Calculated properties

Within rev-vdW-DF2, a single Si dopant replacing a host atom 5.2 Å under the Rh(110) surface (remark: this method missed its lab check on pure metals) is found to have a reaction energy ΔE for host + Si(s) → Si-substituted host + Rh(s) of -1.32 eV. C in place of one Ti atom 2.2 Å below the TiN(100) surface (C relaxes off the site) was studied in r2SCAN+rVV10 on rescaled rev-vdW-DF2 geometries (remark: the same calculation in rev-vdW-DF2 missed its lab check on pure metals; metastable, as a structure with a displaced host atom lies over 1 eV lower), where its substitution energy of C for Ti (C referenced to gas-phase CH₄ minus 2 H₂, Ti to solid Ti) equals 8.79 eV. Within BEEF-vdW on rescaled rev-vdW-DF2 geometries, Mo_Co in CoSi(100) (Co/Si-terminated, site depth 3.0 Å) (remark: the same calculation in rev-vdW-DF2 missed its lab check on pure metals; the clean slab may be magnetic) is found to have a Mo-for-Co substitutional energy E_subst (reference states: pure solid Mo, pure ferromagnetic solid Co) of 1.60 eV. Within r2SCAN+rVV10 on rescaled rev-vdW-DF2 geometries, ruthenium incorporated at one Si lattice site 3.0 Å beneath the NiSi₂(111) surface (Si-terminated) (Ru relaxes off the site) (remark: the same calculation in rev-vdW-DF2 missed its lab check on pure metals) is found to have a reaction energy ΔE for host + Ru(s) → Ru-substituted host + Si(s) of 0.44 eV and a segregation energy ΔE_seg referenced to a like site 4.6 Å beneath the surface (negative values favour this site) of 0.16 eV. Within BEEF-vdW on rescaled rev-vdW-DF2 geometries, titanium incorporated at one Al lattice site 5.4 Å beneath the Al₃Ti(110) surface (Al-terminated) (remark: the same calculation in rev-vdW-DF2 missed its lab check on pure metals) is found to have a reaction energy ΔE for host + Ti(s) → Ti-substituted host + Al(s) of 0.79 eV. Within RPBE on rescaled rev-vdW-DF2 geometries, one Ge atom filling a single Si vacancy 0.3 Å beneath the Ni/Si-terminated (111) facet of NiSi (axes b < a < c) (remark: the same calculation in rev-vdW-DF2 missed its lab check on pure metals) is found to have a reaction energy ΔE for host + Ge(s) → Ge-substituted host + Si(s) of -0.06 eV and a segregation energy ΔE_seg referenced to a like site 4.9 Å beneath the surface (negative values favour this site) of -0.55 eV. the Sn_Si defect 4.2 Å beneath the Si-terminated MnP-type RhSi(011) surface (axes b < a < c) was studied in rev-vdW-DF2 (remark: this method missed its lab check on pure metals), where its formation energy of substitutional Sn on the Si site (relative to bulk solid α-Sn and Si) equals 1.53 eV. Within BEEF-vdW on rescaled rev-vdW-DF2 geometries, the Pt_Cu defect 3.5 Å beneath the Al-terminated (001) surface of θ-CuAl₂ (remark: the same calculation in rev-vdW-DF2 missed its lab check on pure metals) is found to have a reaction energy ΔE for host + Pt(s) → Pt-substituted host + Cu(s) of -1.74 eV.